First-principles data

| crystal | symmetry | case | theory | result |
|---|---|---|---|---|
| RbYO2 | P63/mmc | - | r2SCAN | net magnetic moment μ 0.00 μB/atom |
| trigonal lithium monophosphide (LiP) | P3221 | gap: HSE06, wavelength: 589, thickness: 500 | an independent-particle absorption spectrum (r²SCAN+D4, shifted to HSE06's gap) | computed energy of the absorption threshold above the fundamental gap 0.56 eV; spread of the absorption onset energy E_onset between polarisations 0.09 eV; absorption coefficient at 589 nm 11.57 per μm; theoretical maximum solar cell efficiency for a film 500 nm thick 12.8 %; refractive index n (λ = 589 nm) 4.02; refractive-index anisotropy at 589 nm 1.872 |